Compound & Symmetry & Functional & Result \\
\hline
Zr7TiNb8O24N8 & P1 & HSE06, of the electrons alone, at long wavelengths & optical birefringence 0.215; refr. index 2.521 \\
trigonal Al$_{2}$HfTi$_{5}$N$_{9}$H$_{2}$ & P3m1 & r2SCAN & mass density 5.35 g/cc; ΔE vs. competing phases 58 meV atom⁻¹; cohesion energy 6.05 eV per atom; density of states at the Fermi level 0.24 per eV per atom \\
orthorhombic Ba$_{3}$Zn$_{7}$O$_{10}$ & Cmc2$_{1}$ & r2SCAN, of the electrons alone, at long wavelengths & optical birefringence 0.028; refr. index 2.051 \\
CaMn2O3 & P-3m1 & r2SCAN+U & magnetic moment 0.0 Bohr magnetons per atom \\